WV3O8 (Cmmm, no. 65), -2% biaxial strain parallel to (001)
functional: DFT (r2SCAN)
volume: 10 Å³ per atom

Sc3SiSe2 (C2/m), Immm order
functional: MACE-MPA-0 (machine-learned potential)
volume: 20 Å³ per atom